Calculated properties

At the RPA@r²SCAN level, InSbSe2Te in P3m1 shows an enthalpy of formation of -0.39 eV atom⁻¹.

According to LDA, Cu3ZnAl2 in P4/mmm (remark: doubtful: it includes the strain energy of another functional's geometry) has an enthalpy of formation of -0.17 eV atom⁻¹.

According to SCAN+rVV10, the La-Cu-Au-Sn compound La2CuAu3Sn4 in P-4m2 (remark: doubtful: it includes the strain energy of another functional's geometry) has an enthalpy of formation of -0.74 eV atom⁻¹.

According to MACE-MPA-0 (machine-learned potential), the Mg-Fe-Pd compound MgFe2Pd9 in I4/mmm (I4/mmm chemical order, 56% hetero-pairs) has an enthalpy of formation of -0.22 eV atom⁻¹.

At the LDA level, B2 titanium nickelide shows an enthalpy of formation of -0.37 eV atom⁻¹. In experiments on it, the formation enthalpy is -15.9 kcal/mol, or -0.345 eV/atom (CsCl type, 298 K).

According to LDA, lead monosulfide (PbS) in I4/mmm has an enthalpy of formation of -0.73 eV atom⁻¹. Experiment gives PbS (Fm-3m) a formation enthalpy of -100.4 kJ/mol, or -0.5203 eV/atom (298 K).

At the LDA level, Cd6SSe4Te in P3m1 (remark: doubtful: it includes the strain energy of another functional's geometry) shows an enthalpy of formation of -0.49 eV atom⁻¹.

According to SCAN+rVV10, the silver aluminum titanium selenide AgAlTiSe4 in I-4 (remark: doubtful: it includes the strain energy of another functional's geometry) has an enthalpy of formation of -0.81 eV atom⁻¹.

According to RPA@r²SCAN, CsCl-type LaIn has an enthalpy of formation of -0.55 eV atom⁻¹.

At the HSE06 level, the Ta-Co compound TaCo2 in I4/mmm shows an enthalpy of formation of -0.30 eV atom⁻¹.

At the BEEF-vdW level, the Ni-Cu-Ga compound Ni3Cu3Ga2 in Pmmm shows an enthalpy of formation of -0.22 eV atom⁻¹.

According to WC, the yttrium scandium gallium nitride Y6ScGaN8 in P2/m (remark: doubtful: it includes the strain energy of another functional's geometry) has an enthalpy of formation of -1.62 eV atom⁻¹.